α-cristobalite SiO2(101) with 4.9 single silanols per nm², reaction O-H* + O-BCl2* → (O)2BCl* + HCl (later ligand exchange; following O-H* + BCl3 → O-BCl2* + HCl; the grafted B is bonded to one O of the surface), 1.63 nm² cell | ωB97M-V//r2SCAN+rVV10 (remark: not checked against measurements) | reaction energy to the separated products 0.46 eV | energy change of reaction up to the adsorbed products 0.11 eV | desorption energy E_des (gaseous product) 0.35 eV
bare Rh(111), Cl atom (in C2H6ClSi; bonded to Si, and to Rh of the surface) of reacted SiMe2Cl2 (split into C2H6ClSi (on Rh) and Cl (on Rh)), coverage 1.01 per nm² | RPBE ΔSCF on r2SCAN+rVV10 geometries (remark: not checked against measurements; other products may be lower) | core-level Cl 2p3/2 binding-energy shift (relative to Cl bonded to Si in gaseous SiMe2Cl2, after adding the adsorbate-free surface's work function) -1.95 eV
α-Al2O3, pair made of C substituting for Al and an interstitial H atom, charge -1, spin 1/2, about C1 symmetry, nucleus: C with 1 H at 1.05 Å and 2 O at 1.40 to 1.42 Å, part of the defect and with the most spin | HSE06 (remark: this charge is never the stable one) | ¹³C isotropic hyperfine parameter a_iso 446 MHz | ¹³C anisotropic hyperfine parameter b (A∥ = a + 2b) 78.1 MHz | net unpaired spin inside the atomic Voronoi polyhedron 0.703 electrons | N_s↑ − N_s↓ in the atom's PAW sphere 0.072 electrons | p-orbital spin population in the atom's PAW sphere 0.405 electrons
gas-phase dissociation AlBr3(thf) → AlBr2(thf) + Br, thf: tetrahydrofuran | B2GP-PLYP-D3(BJ)//ωB97X-D3(BJ) (remark: not checked against measurements) | dissociation energy at 0 K 4.59 eV
F on O's site in amorphous InGaZnO4 of low density (5.53 g/cm³), at an O site originally bonded to Zn at 2.07 Å, In at 2.09 Å, In at 2.15 Å, Zn at 2.17 Å | r2SCAN (remark: a learned potential made the glass; not checked against measurements; one site in one model; in a larger cell the conduction band may take its electrons; includes a lasting rearrangement of the glass) | (+1/−1) thermodynamic transition level below the conduction band edge -0.76 eV
splitting of Si(OH)3-OSiH3 (SiO2 model cluster) at the Si–O bond by H2O2 (its O–O bond remaining unbroken) under aqueous conditions, 3 additional explicit water molecules, 1 M etchant, associative mechanism | PBE0-D3(BJ)/SMD//B3LYP-D4 (remark: this method missed its lab check; in ωB97M-V/SMD it lies below a neighboring minimum, so is no barrier from that side) | ΔG at 25 °C from the separated reactants to the first transition state (Si–O bond formation with hydrogen transfer) 67.0 kJ mol⁻¹
Al(C2H5)Cl2 on the Al/Ni-terminated (110) surface of NiAl | detailed balance with unit sticking on RPBE//rev-vdW-DF2 (remark: the same calculation in rev-vdW-DF2 missed its lab check on binding energies) | log10 k_des (s⁻¹) at 200 °C 11.7 | log10 k_des (s⁻¹) at 300 °C 12.7 | log10 k_des (s⁻¹) at 400 °C 13.3
aluminum nitride AlN, Al antisite on the N site, charge -1, spin 1/2, about Cs symmetry, nucleus: N with 4 Al at 1.85 to 1.93 Å, 3.33 Å from the atom with the most spin, mean of 2 alike | r2SCAN on HSE06 geometries (remark: in a test radical the isotropic part was over 25% off the all-electron value) | isotropic hyperfine parameter A_iso of ¹⁴N 3.35 MHz | axial part b of the ¹⁴N hyperfine interaction (A∥ = a_iso + 2b) 0.88 MHz
the gas-phase ion-pair formation e⁻ + IrMeF2 → IrMeF⁺ (rearranged) + F⁻ + e⁻ | ωB97M-V//ωB97X-D3(BJ) (remark: not checked against measurements) | E_th (thermochemical, 0 K) 9.89 eV
amorphous In-Ga-O with In:Ga = 1:1, Ga atom (bonded to 5 O; 3.12 Å from the defect) at interstitial H (charge -1; as H on metal; nearest metals In at 1.8 Å, Ga at 2.7 Å, In at 2.8 Å, Ga at 2.9 Å and Ga at 3.1 Å) | LAK on r2SCAN geometries (remark: such values missed their lab check; a learned potential made the glass; usually not the lowest form at this charge; the sign means little, as η is near 1) | C_Q(⁷¹Ga) 13.1 MHz
Σ51 (551)[1-10] symmetric tilt grain boundary in fluorite CoSi2 | r2SCAN (remark: may include another fault beside the boundary; a lower structure may exist; may depend on the cell's size) | maximum interstitial hole radius (hole center to nearest nucleus) 2.39 Å
bare Mo(110) vs. a-TiO2 (4.1 OH/nm²), initial uptake of TiCl4 with no inhibitor, gas-phase precursor at a pressure of 10 Pa | transition-state theory on optB88-vdW//r2SCAN+rVV10 (no better than guessing on published processes) (remark: r2SCAN+rVV10 missed its lab check on sticking probabilities; first steps on ideal surfaces, not a film's selectivity; one patch of a glass that a learned potential made; this approach missed its lab check on selectivity; uptake on Mo(110) may be too high; uptake on TiO2 may be too high) | decadic logarithm of the uptake rate ratio r(Mo(110))/r(TiO2) at 150 °C 0.0 | decadic logarithm of the uptake rate ratio r(Mo(110))/r(TiO2) at 250 °C 0.0 | decadic logarithm of the uptake rate ratio r(Mo(110))/r(TiO2) at 350 °C 0.0
Si(100)-(2×1) with the dangling bond of every dimer atom saturated by one H, O atom (in Cl2HMoO; bonded to Mo) of reacted MoO2Cl2 (split into Cl2HMoO (with H from the slab, on Si) and O (on Si)), at a coverage of 0.85/nm² | r2SCAN on r2SCAN+rVV10 geometries (remark: other products may be lower) | Bader charge on O in the ground state -0.75 e
amorphous Si2N2O, one triplet O2 molecule, at one cell's bottleneck, in a ring of 6 Si, 5 N and 1 O atoms, centred 1.85 Å from the nearest atom of the undisturbed glass, closest contact O to N 2.36 Å | r2SCAN+rVV10 (remark: not checked against measurements; a learned potential made the glass; the search can miss sites where the gas takes an electron or reacts; for the intact gas, which may also react with the glass) | bottleneck energy of the easiest permeation path through the glass, relative to the permeant in vacuum 2.91 eV | bottleneck energy of the easiest diffusion path through the glass, relative to the most stable site 2.45 eV | zero-point energy correction to the permeation barrier 0.06 eV
reaction Ir(cod)(Cp)* + H* → Ir(cod)* + CpH* on Ir(111), cod: 1,5-cyclooctadiene | harmonic transition-state theory on RPBE//rev-vdW-DF2 (remark: the path may rise further; only an estimate, as no saddle converged) | log10 of the forward rate constant in s⁻¹ at 200 °C, per site at unit coverages -1.5 | log10 of the forward rate constant in s⁻¹ at 300 °C, per site at unit coverages 1.0 | log10 of the forward rate constant in s⁻¹ at 400 °C, per site at unit coverages 2.8 | log10 of the reverse reaction rate per site in s⁻¹ at unit coverages and 300 °C -14.0
bare W(110), MoOCl4 adsorbed on a full inhibitor layer of trimethoxy(propyl)silane (bound by Si(nPr)(OMe)3 → SiC5H13O2* + CH2O* + ½ H2; 2.0 per nm²), 1.48 nm² cell | r2SCAN+rVV10 (remark: not checked against measurements; the adsorbed precursor is ionized, so this holds only at about one per cell) | adsorption energy for molecular (undissociated) adsorption, negative if favourable -2.86 eV